First-principles data

Formula; Space group; Method; Result; experiment
CaMnAsH; P4/nmm; HSE06; calculated least direct gap 1.59 eV; -
Cs2ZrH4F2; I4/mmm; HSE06; calculated least direct gap 3.08 eV; -
α-NaFeO2-type SrHfN2; R-3m; HSE06; "calculated least direct gap 1.84 eV; density 8.58 g/cm³; energy above competing phases 11 meV/atom"; -
wurtzite-stannite Ag₂ZnGeS₄; -; HSE06; calculated least direct gap 1.93 eV; Ag2ZnGeS4 (tetragonal, I-42m): band gap 2.5 eV
Cu₂SiTe₂S; Cc; HSE06; calculated least direct gap 0.76 eV; -
strontium molybdate(VI) (SrMoO₄); P4/nbm; r2SCAN+rVV10; calculated least direct gap 3.59 eV; -
dibismuth tritelluride (Bi₂Te₃); P3̄m1; HSE06; calculated least direct gap 1.06 eV; Bi2Te3 (R-3m): smallest direct gap 0.18 eV
CsBrClF; P4mm; HSE06; calculated least direct gap 3.73 eV; -
CaIn₂P₂; P6₃/mmc; HSE06; calculated least direct gap 1.33 eV; -
ScTeI; Pmmn; HSE06; calculated least direct gap 1.35 eV; -
LiSr₄B₃N₆; Im3̄m; HSE06; calculated least direct gap 4.16 eV; -
anhydrous lithium hydroxide (LiOH); P4/nmm; HSE06; calculated least direct gap 6.04 eV; -